germanium-silicon bond oxidation by an aqueous etchant of H2O2 plus NH3 in the GeH2(SiH3)-SiH3 cluster used to model SiGe, microsolvated by 3 additional waters, 1 M etchant with its components preassociated, oxidation via a stepwise route
functional: LC-ωPBE-D3(BJ)/SMD//B3LYP-D4
remark: this method missed its lab check; the vibrations don't confirm a saddle; ωB97M-V's barriers for Ge and SiGe are far above those from measured etch rates
maximum Gibbs energy rise from the reactants or any minimum to a later transition state at 25 °C: 102.9 kJ mol⁻¹
log10 of the per-bond transition state theory rate in s⁻¹ at 25 °C with 1 M preformed etchant complex: -5.2

amorphous In-Ga-Zn oxide (In:Ga:Zn = 2:2:1), O atom (bonded to 2 In and 1 Ga; 1.73 Å from the defect) at interstitial H (charge +1; as a hydroxyl; nearest metals Ga at 2.2 Å, Ga at 2.5 Å, Ga at 2.7 Å, In at 2.8 Å and Ga at 3.3 Å)
functional: HSE06 on r2SCAN geometries
remark: such values missed their lab check; a learned potential made the glass
¹⁷O NMR quadrupolar coupling parameter C_Q: 3.81 MHz

low-density non-crystalline InGaZnO4 (mass density 4.75 g/cm³), In atom (bonded to 6 O; 3.67 Å from the defect) at interstitial H (charge +1; as a hydroxyl; nearest metals Zn at 2.4 Å, Zn at 2.4 Å, Ga at 2.7 Å, In at 2.9 Å and Zn at 3.4 Å)
functional: r2SCAN
remark: such values missed their lab check, which had only other elements; a learned potential made the glass
C_Q (e²qQ/h) of ¹¹⁵In: -252 MHz
electric field gradient asymmetry parameter: 0.64

carbon (space group Fd-3m, No. 227), substitutional barium, charge-neutral
functional: PBEsol (partly with r2SCAN force constants) + T-matrix and Boltzmann transport
remark: the same calculation in r2SCAN missed its lab check; from a small supercell, whose images affect the defect strongly
lattice thermal conductivity at room temperature for a defect concentration of 1 × 10¹⁷ cm⁻³: 2280 W m-1 K-1
lattice thermal conductivity (LTC) with 1 × 10^18 defects/cm^3 at room temperature: 2060 W m-1 K-1
lattice heat conductivity for 1 × 10¹⁹ defects per cubic centimeter at room temperature: 1270 W m-1 K-1
phonon thermal conductivity at room temperature and a defect density of 1 × 10²⁰ cm⁻³: 371 W m-1 K-1

Al (space group Fm-3m), free-standing 0.66 nm diameter [110] nanowire, 6 atoms per repeat
functional: PBEsol on rescaled r2SCAN geometries
remark: not checked against measurements
per-atom excess energy E_exc vs. bulk (0 K): 0.724 eV/atom
energy relative to bulk, normalised to the nominal surface area (T = 0 K): 1.18 J m⁻²

Ru(C5H5)2 adsorbed on the clean Ti(0001) surface, molecular adsorption, coverage 0.84 nm⁻²
functional: r2SCAN+rVV10
remark: partly dissociated, with a bond stretched by over 18%; may include a change of the slab's magnetic state; the slab's magnetism is unchecked; the slab's magnetism is probably much exaggerated; at best metastable, as a reacted form is lower in r2SCAN+rVV10; some Bader basins are ill defined
net atoms-in-molecules (Bader) charge on the adsorbate: -3.15 e

elemental ruthenium (space group P63/mmc, No. 194), glide on (0001) with slip vector 1/3[2-1-10]
functional: r2SCAN
remark: not checked against measurements
γus (normal and lateral relaxation): 1013 mJ/m²
normalised shear displacement at the peak of the γ-line, relaxed laterally and along the normal: 0.3

polar Pca2₁ Hf0.5Zr0.5O2 containing Ba on 6.25% of cation sites together with compensating O-site vacancies on 3.12% of O sites, stress-free, single Hf15Zr15Ba2O62 special quasirandom structure, collective polarization reversal through the Pbcm intermediate with oxygen crossing the cation planes
functional: PBEsol
remark: the same calculation in r2SCAN+rVV10 missed its lab check; real films switch at far lower fields
intrinsic coercive field for forward switching, from the steepest slope of the energy path: 16.4 MV/cm
intrinsic switching field from the maximum slope of the energy path, backward: 16.8 MV/cm

gas-phase reaction Ti(N(CH3)2)4 + cyclo[NHSiH2NHSiH2] → Ti(cyclo[NSiH2NHSiH2])(N(CH3)2)3 + HN(CH3)2, second reactant: a molecular model of a silazane ring of two Si; surface modeled: silicon nitride
functional: PBE0-D3(BJ)//ωB97X-D3(BJ)
remark: not checked against measurements; a structure keeps a stray imaginary mode
ΔH of reaction at 298 K: -28.3 kJ mol⁻¹

wurtzite aluminium nitride (space group P63mc, No. 186), arsenic substituting for nitrogen, charge +3, spin 1/2, about C1 symmetry, nucleus: Al with 4 N at 1.86 to 1.91 Å, 4.96 Å from the atom with the most spin
functional: PBEsol on HSE06 geometries
remark: the isotropic part lacks core polarization
isotropic ²⁷Al HFCC: 8.86 MHz
axial part b of the aluminum-27 hyperfine interaction (A∥ = A_iso + 2b): 2.16 MHz

non-crystalline In-Zn oxide of metal composition In:Zn = 5:1, O atom (bonded to 3 In and 1 Zn; 3.89 Å from the defect) at an O vacancy holding one H (charge +1; as H on metal; the missing O was bonded to 4 In; nearest metals In at 2.2 Å, In at 2.3 Å, In at 2.5 Å, In at 2.7 Å and Zn at 2.9 Å)
functional: r2SCAN
remark: such values missed their lab check; a learned potential made the glass
¹⁷O NMR quadrupolar coupling parameter C_Q: 1.82 MHz
electric field gradient asymmetry parameter: 0.66

free pair of neutral potassium and titanium atoms, energetically most favorable electronic state identified
functional: scalar-relativistic r2SCAN
highest occupied molecular orbital energy at a separation of 0.2 Å: -6.50 eV
highest occupied molecular orbital energy at a separation of 0.25 Å: -4.85 eV
highest occupied molecular orbital energy at a separation of 0.3 Å: -4.42 eV
highest occupied molecular orbital energy at a separation of 0.35 Å: -4.52 eV
highest occupied molecular orbital energy at a separation of 0.4 Å: -3.17 eV
highest occupied molecular orbital energy at a separation of 0.45 Å: -5.04 eV

free pair of neutral vanadium and xenon atoms, lowest-energy state found, zero impact parameter, as a function of c.m. collision energy
functional: scalar-relativistic MP2
remark: not checked against measurements
classical turning point at 1 eV: 2.334 Å
classical turning point at 3 eV: 2.078 Å
classical turning point at 10 eV: 1.754 Å
classical turning point at 30 eV: 1.464 Å
classical turning point at 100 eV: 1.148 Å
classical turning point at 300 eV: 0.876 Å

rutile-type TiO2–HfO2 superlattice with (101) interfaces, 2/1 cation-plane stacking, zero stress, P21/c symmetry
functional: PBEsol
remark: not checked against measurements; the rutile cell can't hold a distortion that may lower it
lowest Γ-point optical phonon frequency (36-atom cell, no LO-TO splitting): 46 cm⁻¹
Gamma-point frequency of the top optical branch (36-atom cell, nonanalytic term omitted): 800 cm⁻¹

dissociation of adsorbed C2 into 2 C adatoms on Si-terminated Mo3Si(110)
functional: rev-vdW-DF2
C–C distance at the transition state (breaking bond): 2.10 Å
magnitude of the TS imaginary frequency with the slab atoms held fixed: 296 cm⁻¹
q_ads(TS), net Bader charge: -2.58 e
ΔZPE‡ (forward): -0.08 eV

reaction SiF2(g) → SiF(g) + F(g)
functional: r2SCAN-D4//ωB97X-D3(BJ)
remark: not checked against measurements
bond dissociation energy (BDE) at 0 K: 6.52 eV

gas-phase ion-pair formation e⁻ + GeMe2Cl → GeMe2⁺ + Cl⁻ + e⁻
functional: PBE0-D3(BJ)//ωB97X-D3(BJ)
remark: not checked against measurements
thermodynamic threshold energy at 0 K: 7.47 eV

gas-phase protolysis Al(CH3CH(CH3)O)(CH3)2 + HCOOH → Al(CH3CH(CH3)O)(HCOO)(CH3) + CH4
functional: r2SCAN-D4//ωB97X-D3(BJ)
remark: the same calculation in ωB97M-V missed its lab check on activation energies
ΔH‡(298 K) relative to separated reactants on the singlet surface: -84.8 kJ mol⁻¹

polar orthorhombic (Pca21) HfO2 with In on 6.25% of the cation sites and Ta on 6.25% of the cation sites, stress-free, one quasi-random Hf28In2Ta2O64 cell, uniform polarization reversal with the polar and spacer layers swapping roles
functional: PBEsol
remark: the same calculation in r2SCAN+rVV10 missed its lab check; real films switch at far lower fields
intrinsic coercive field for forward switching, from the steepest slope of the energy path: 14.3 MV/cm
intrinsic switching field from the maximum slope of the energy path, backward: 15.1 MV/cm

bare W(110) slab, reaction C6H6 → C6H5* + H* (by C-H scission), 1.13 nm² periodic slab model
functional: RPBE//r2SCAN+rVV10
remark: not checked against measurements
final-state energy with products adsorbed, relative to reactants at infinite separation: -1.00 eV

previously bare (111) facet of bixbyite-phase In2O3 on which O atoms at an areal density of 10.1 nm⁻² have each been replaced with 2 F, in-plane supercell area: 1.78 nm2
functional: RPBE//r2SCAN+rVV10
remark: a rebuilt layer, which a real surface needn't reach
surface-modification-induced change in vacuum level relative to the electrostatic potential at the slab center: 1.31 eV

F in place of one Ni atom in the top plane of the ferromagnetic Ni(111) surface, F displaced from the lattice site after relaxation
functional: rev-vdW-DF2
remark: this method missed its lab check on pure metals
E_sub (F from HF(g) − ½ H2(g), Ni to FM bulk Ni): 0.52 eV
energy of the impurity at this site relative to the same kind of site 4.0 Å deep (negative means more stable here): -2.51 eV

isolated neutral Ag–Ag atom pair, lowest-energy state found, zero impact parameter, as a function of c.m. collision energy
functional: scalar-relativistic MP2
remark: not checked against measurements
classical turning point at 1 eV: 1.964 Å
classical turning point at 3 eV: 1.871 Å
classical turning point at 10 eV: 1.694 Å
classical turning point at 30 eV: 1.478 Å
classical turning point at 100 eV: 1.206 Å

cubic SiC (3C, F-43m) with 6.25% of the carbon atoms replaced by boron (3.0×10²¹ cm⁻³), neutral dopants in a periodic supercell, undoped r2SCAN lattice parameters, without SOC
functional: TASK on r2SCAN geometries
remark: not checked against measurements
unfolded spectral weight at the Fermi wave vector kF: 57 %
projection of the band onto B atoms at the Fermi surface: 18 %
replaced-atom character of the undoped band at the Fermi surface: 4.5 %

non-crystalline In-Ga oxide of metal composition In:Ga = 1:5, O atom (bonded to 2 In and 2 Ga; 3.35 Å from the defect) at interstitial H (charge -1; as a hydroxyl; nearest metals Ga at 2.5 Å, Ga at 2.5 Å, Ga at 2.7 Å, Ga at 3.0 Å and Ga at 3.1 Å)
functional: LAK on r2SCAN geometries
remark: such values missed their lab check; a learned potential made the glass; metals trap two of the electrons, and in HSE06 such forms are almost never as stable as charge +1; includes a lasting rearrangement of the glass
¹⁷O NMR quadrupolar coupling parameter C_Q: 2.16 MHz

bare Mo(110) slab, MoO2Cl2 adsorbed on a full inhibitor layer of pivalic acid (bound by tBuCOOH → C5H9O* + O* + ½ H2; 2.6 per nm²), less one molecule per cell,, 1.54 nm² slab cell, gas phase at 10 Pa
functional: transition-state theory on optB88-vdW//r2SCAN+rVV10
remark: not checked against measurements; with estimated vibrations
common logarithm of the fraction of sites occupied by the intact molecule at equilibrium at 400 °C, disregarding reactions: 0.0

Si(100)-(2×1), with one H on each dimer atom, band of the antisymmetric B-Cl stretch of Cl bonded to B (one mode per cell) at the reacting site after the step Si-H* + BCl3 → Si-BCl2* + HCl, 1.2 nm² cell
functional: PBEsol
remark: the product may have lower forms
average length of the stretching bonds: 1.748 Å

Mo in place of one Al atom 4.0 Å below the Al-terminated Al3Ti(110) surface
functional: r2SCAN+rVV10 on rescaled rev-vdW-DF2 geometries
remark: the same calculation in rev-vdW-DF2 missed its lab check on pure metals
Mo-for-Al substitution energy vs. solid molybdenum and aluminum: 0.84 eV

Sc adatom on free-standing monolayer h-BN
functional: r2SCAN+rVV10 with spin–orbit coupling
remark: the electrons may not be bound; the conduction band edge is a weakly bound state; such values missed their lab check
E_CBM - E(0/-): 0.29 eV

wurtzite zinc monoxide, platinum substituting for zinc
functional: r2SCAN with HSE06 band edges
remark: a charge may not be stable
highest stable defect charge state: 3 e

Ir(111) surface reaction between an adsorbed hfac ligand and N2H4* that produces H(hfac)* and NH2NH*, Hhfac: hexafluoroacetylacetone (enol), hfac: hexafluoroacetylacetonate
functional: harmonic transition-state theory on optB88-vdW//rev-vdW-DF2
remark: the same calculation in rev-vdW-DF2 missed its lab check on barriers; a lower minimum lies just before the saddle
log10 of the forward rate constant in s⁻¹ at 200 °C, per site at unit coverages: 13.0
log10 of the forward rate constant in s⁻¹ at 300 °C, per site at unit coverages: 13.1
log10 of the forward rate constant in s⁻¹ at 400 °C, per site at unit coverages: 13.1

the gas-phase dissociative electron attachment e⁻ + YHCl2 → YCl2⁻ + H
functional: CCSD(T)//ωB97X-D3(BJ)
remark: not checked against measurements
thermodynamic threshold energy at 0 K: 1.38 eV